Within HSE06 hybrid DFT, a C dangling bond (backed by three Si, a C adatom on the hollow site) near the interface of SiO2 on the polar faces of 4H-SiC (model 4) (0.4 Å into the amorphous SiO2 from interface 1, the Si face, (0001), of 4H-SiC against SiO2) (remark: one site in one model; this method missed its lab check) is found to have an isotropic C-13 hyperfine coupling of the atom with the largest spin density, charge state 0 of 182.9 MHz.